{"compound": "4H-SiC grown at T = 2000 °C with anion share 1 and doped with Al to 10^19.9 cm^-3", "method": "HSE06 defect energies in mass action", "log10 of the holes per cm³": 18.78, "supersaturation [eV]": -0.148}